Simulation summary

Experimentally, unstrained AlN (wurtzite, P63mc) has a band gap of 6.2 eV (298 K). DD-r2SCANH gives 2H-aluminium nitride (uniaxial strain ∥ [0001]: +1%, transverse dimensions constant) a calculated energy band gap of 6.61 eV.

BEEF-vdW predicts that LuNaTe2 in P-3m1 has a C13 of 14.55 GPa, a C33 of 51.10 GPa, a C44 of 16.71 GPa, a Poisson's ratio (Voigt–Reuss–Hill average) of 0.241, a polycrystalline longitudinal elastic wave velocity vl of 3.082 km/s and an isotropic aggregate VS of 1.801 km/s.